Computed values

When Rb2Ni2(SeO3)3 [R3m] is calculated with r²SCAN+U, the E_form is -1.32 eV per atom.